crystal	system	functional	remark	result
the aqueous cleavage of the Sn-O bond of Sn(CH3)2(OH)-OSn(OH)2CH3 (a cluster model of a tin-oxo resist) by water	3 further explicit waters, in pure water, hydrolysis	r2SCAN-D4/SMD//B3LYP-D4	this method missed its lab check; no saddle was found, so a constrained structure stands in for it; includes the metal's uptake of water; the metal may hold too few waters; forms with a further bridge, which can be much lower, were left out	ΔG‡ (Sn–O cleavage, 25 °C, vs. separated reactants) 16.4 kJ/mol
Si-Si oxidation in SiH2(SiH3)-SiH3 (Si cluster model) by aqueous H2O2 + HCl	1 mol dm⁻³ preassociated etchant, 3 further water molecules treated explicitly, oxidation in one elementary step	LC-ωPBE-D3(BJ)/SMD//B3LYP-D4	this method missed its lab check	Gibbs energy of the transition state relative to the separated reactants (2 Si-O bonds form, Si-Si breaks, O-O breaks and 2 H transfers, 25 °C) 150.2 kJ/mol
aqueous H2O2 with HF oxidizing the Ge-Ge bond of the germanium model cluster Ge(GeH3)3-GeH3	1 mol dm⁻³ preassociated etchant, 3 further water molecules treated explicitly, oxidation in one elementary step	ωB97M-V/SMD//B3LYP-D4	this method missed its lab check; probably too high, as this functional overestimates saddles with a long O-O bond	ΔG_TS relative to separated reactants, 2 Ge-O bond formations, Ge-Ge scission, O-O scission and H transfer, 25 °C 165.2 kJ/mol
water-phase oxidation of Ge-H in the SiGe model cluster GeH2(SiH3)-H by H2O2 with HF	1 mol dm⁻³ preassociated etchant, 3 further water molecules treated explicitly, oxidation in one elementary step	ωB97M-V/C-PCM//B3LYP-D4	this method missed its lab check; probably too high, as this functional overestimates saddles with a long O-O bond	Gibbs energy of the transition state relative to the separated reactants (Ge-O forms, H-O forms, Ge-H breaks, O-O breaks and H transfer, 25 °C) 161.2 kJ/mol